First-principles data

Formula; Symmetry; System; Theory; Remark; Result
a-InGaZnO₄ model prepared by cooling at 270 K/ps; -; "O atom (neighbours Ga at 1.87 Å (which has 3 O), Zn at 2.04 Å (4 O), In at 2.18 Å (5 O), In at 2.29 Å (6 O); 3.25 Å from the defect) at an O vacancy (charge 0; the missing O was bonded to 1 In and 2 Ga; nearest metals Ga at 1.7 Å, In at 2.0 Å, Ga at 2.1 Å, Ga at 3.0 Å and Zn at 3.3 Å)"; HSE06 on r²SCAN geometries; "such values missed their lab check; a learned potential made the glass; the sign means little, as η is near 1"; "¹⁷O quadrupolar coupling constant C_Q -2.75 MHz; EFG asymmetry parameter η 0.94"
wurtzite zinc(II) oxide; #186; lithium incorporated on the zinc sublattice paired with a vacant oxygen site, charge -1, atom: Zn with 3 O at 2.02 Å and 2 Zn at 2.67 to 2.68 Å, 1.7 Å from the defect; r²SCAN; the vacancy's electrons may be shared out unevenly; "Zn Bader charge q (ground state) 0.87 e; shift in the QTAIM atomic charge of Zn from its value in the defect-free crystal -0.40 e"
Ni diffusion along the Σ3 (111)[1-10] symmetric tilt grain boundary in fcc Al; -; -; r²SCAN; this method missed its lab check; "excess energy of Ni on a substitutional site over the most favorable Ni configuration there 0.00 eV; energy of substitutional Ni paired with an Al-site vacancy, relative to the lowest-energy Ni state there 0.67 eV; Ni interstitial(cy) energy relative to the Ni ground-state configuration there 1.10 eV"
unsupported monoclinic θ-Al₂O₃(001) film (C2/m, 6 cation layers); -; indexed on a 11.8 × 2.9 × 5.6 Å cell, at +2% biaxial strain, bare; r²SCAN+rVV10; this method missed its lab check; "interlayer relaxation between cation layers 1 and 2 relative to the bulk (numbered from the surface, averaged over both faces) 12.7 %; interlayer relaxation between cation layers 2 and 3 relative to the bulk (numbered from the surface, averaged over both faces) -0.4 %; interlayer relaxation between cation layers 3 and 4 relative to the bulk (numbered from the surface, averaged over both faces) -0.1 %"